Simulation summary

Ni5Ca [P6/mmm] by r²SCAN => density 6.90 g/cm³, energy above competing phases 1 meV/atom, cohesive energy 4.30 eV/atom, states at Fermi level 0.87 per eV per atom [experiment: density = 6.5 g/cm³]
Au2TiHf2C2 [R-3m] by r²SCAN (remark: with spin-orbit coupling) => energy above competing phases 77 meV/atom
Sn15MoGe31Si16N [P1] by HSE06 => calculated band gap 0.00 eV
ThCN [C2/m] by r²SCAN => net magnetic moment 0.00 μB per atom
Ti7N8 [P4/mmm] by r²SCAN => density 4.94 g/cm³, cohesive energy 6.48 eV/atom, states at Fermi level 0.346 per eV per atom
SrCs2O2 [R-3m] by r²SCAN => volume 26.1 Å³ per atom
CdMg2N2 [R-3m] by r²SCAN+rVV10 => calculated least direct gap 1.70 eV
Pr4N2F [R-3m] by PBEsol => formation energy -1.54 eV per atom
MgRuS2 [P-3m1] by DD-RSH-CAM with spin-orbit coupling => calculated excess of the least direct gap over the band gap by DD-RSH-CAM 0.07 eV
rocksalt VC(100) slab [Fm-3m] by PBEsol => work function 4.33 eV [experiment: VC (Fm-3m): work function = 3.85 eV (298 K)]
Ti8Al15AuO40 [Pm] by HSE06 => calculated band gap with spin-orbit coupling 3.22 eV, density 4.06 g/cm³, energy above competing phases 57 meV/atom
Ta2Zn4O9 [P-3c1] by r²SCAN => density 7.77 g/cm³, energy above competing phases 31 meV/atom, cohesive energy 5.46 eV/atom
Y2CaBaF10 [Cmc21] by r²SCAN+rVV10 => net magnetic moment 0.00 μB per atom
SrAuAl [P-6m2], (11-22) surface by r²SCAN => work function 3.23 eV
In2MnO4 [Imma] by r²SCAN+U => formation energy -1.91 eV per atom
TlSbSi2Se6 [P-1] by r²SCAN+rVV10 => net magnetic moment 0.00 μB per atom
NaPt2Al4 [R-3m] by a search for other structures (PBEsol, from learned potentials' guesses) => height above the crystal of the lowest other structure that a search finds -58 meV per atom
CaB2F8 [P21/c] by r²SCAN => net magnetic moment 0.00 μB per atom
SnCaTe2 [R-3m] by the study of doping limits (r²SCAN+rVV10, against HSE06's band edges) => p-type doping limit above the valence-band top -0.72 eV, n-type doping limit below the conduction-band bottom 1.14 eV
PtNiBa2O6 [R-3m] by r²SCAN+U (remark: the magnetic order is undecided) => net magnetic moment 0.21 μB per atom
Bi2Pd15Ca3 [P63/mmc] by BEEF-vdW => net magnetic moment 0.00 μB per atom
USrBa2O6(100) slab [Fm-3m] by r²SCAN (remark: perhaps lowered by a distortion) => surface energy 0.77 J/m²
Cu3PtMg2(21-31) slab [R-3m] by r²SCAN => work function 3.87 eV
TiCoRu2Al2 [P3m1] by r²SCAN => density 7.67 g/cm³, energy above competing phases 10 meV/atom, cohesive energy 5.60 eV/atom, states at Fermi level 0.42 per eV per atom
Bi2La3Se(10-13) slab [P-3m1] by r²SCAN+rVV10 => surface energy 0.78 J/m²
Y4Lu6Te15 [C2/m], temperature: 300, carriers: electrons, doping: 19 by r²SCAN => mobility of electrons at 300 K by AMSET along the second-best axis 35 cm²/(V s), share of polar phonons in the pure crystal's scattering of electrons at 300 K 96 %, rate at which polar phonons scatter electrons in the pure crystal at 300 K 90.8 per ps, mobility with 10¹⁹ electrons per cm³ at 300 K by AMSET 53 cm²/(V s), conductivity with 10¹⁹ electrons per cm³ at 300 K by AMSET 85 S/cm, peak power factor with electrons at 300 K by AMSET along the best axis 26.8 μW/(cm K²)
Bi3O2Se3 [I4/mmm] by r²SCAN+rVV10 => density 8.24 g/cm³, energy above competing phases 39 meV/atom, cohesive energy 3.48 eV/atom
MgK2Ge [Cmcm], elements: metals by r²SCAN => energy of the cheapest swap of two unlike atoms 0.98 eV
ZnPtMg [Imma] by PBEsol => calculated band gap 0.00 eV
Si2BC2P [Cmc21] by r²SCAN => bulk modulus 201 GPa
Al16Gd12Si3O48 [R3] by HSE06 => calculated least direct gap 5.29 eV
Mg9CaSi10As20 [I-4] by DD-r²SCANH with spin-orbit coupling => calculated band gap 1.98 eV